Compound	Case	Theory	Remark	Result
a-SiO2 (4.1 OH/nm²)	band of the bend of OH bonded to Si (one mode per cell) at the reacting site after the step O-H* + O-Si(nPr)Cl2* → (O)2Si(nPr)Cl* + HCl (earlier: Si(nPr)Cl3 binds at O-H and loses Cl as HCl), 1.5 nm² cell	rev-vdW-DF2	not checked against measurements; one small patch, and a learned potential made the glass; the product may have lower forms	IR intensity per cell with the field normal to the surface 21 km/mol
β-Si3N4(10-10) with 4.5 NH2 and 4.5 NH per nm²	band of the rock of CH3 bonded to Si (mixed with the antisymmetric Si-C stretch of CH3 bonded to Si; the 2nd highest in wavenumber of 3 such; 2 modes per cell) at the reacting site after the step N-H* + SiMe3(NMe2) → N-SiMe3* + HNMe2, 1.3 nm² cell	DFT (PBEsol)	not checked against measurements; the product may have lower forms; rough, from few k-points	integrated IR absorption intensity per cell, summed over both in-plane polarisations 48 km/mol
bare (0001)-oriented Ru	band of the C-H stretch of CH3 bonded to N (mixed with the antisymmetric C-H stretch of CH3 bonded to N; the 3rd highest in wavenumber of 7 such; one mode per cell) at the reacting site after the step Ta(NMe2)5 → Ta(NMe2)4* + NMe2*, 1.0 nm² cell	rev-vdW-DF2	not checked against measurements; the product may have lower forms	IR intensity per cell with the field normal to the surface 13 km/mol
otherwise H-passivated (110) surface of Si	band of the rock of CH3 bonded to Ga (mixed with the bend of SiH bonded to three Si; the 3rd highest in wavenumber of 3 such; one mode per cell) at the reacting site after the step Ga(CH3)3(g) → Ga(CH3)2* + CH3* (at two bonded surface atoms (bare Si and bare Si)), 1.3 nm² cell	rev-vdW-DF2	not checked against measurements; the product may have lower forms	IR intensity per cell with the field normal to the surface 0.0 km/mol